Computed values

compound & space group & method & result \\
\hline
CsPaS$_3$ & Pm$\bar{3}$m & r²SCAN+rVV10 & centroid of the occupied S 3p PDOS (E$_{VBM}$ = 0) -1.89 eV \\
Sr$_2$Cu$_2$AsP & P$\bar{6}$m2 & r²SCAN & ε$_2$ at 0.5 eV excluding the intraband (Drude) term 0.02; ε$_2$ at 0.75 eV excluding the intraband (Drude) term 0.09; ε$_2$ at 1 eV excluding the intraband (Drude) term 0.21; ε$_2$ at 1.25 eV excluding the intraband (Drude) term 0.35; ε$_2$ at 1.5 eV excluding the intraband (Drude) term 1.1; ε$_2$ at 2 eV excluding the intraband (Drude) term 9.4 \\